Calculated properties

compound, space group, case, theory, mean distance from N to 2 O neighbours (for the defect's N) [Å]
monoclinic HfO2, P21/c, "(Zr(Hf)–N(i)) defect complex, charge state +2, C1 symmetry", RPBE at r2SCAN's lattice, 1.381
monoclinic ZrO2, P21/c, "N on O's site, charge +4, at a 3-fold site of O, C1 symmetry", PBEsol at r2SCAN's lattice, 1.360